Simulation summary

H3LiO2 (C2/m), +1.5% biaxial strain parallel to (001) by r2SCAN+D3(BJ) (remark: doubtful) → hole effective mass m_h* harmonically averaged over directions 3.281 m_0